Calculated properties

Crystal  Method  Interface energy [J/m²]
Sr on CdS(0001)  DFT (r2SCAN)  -4.79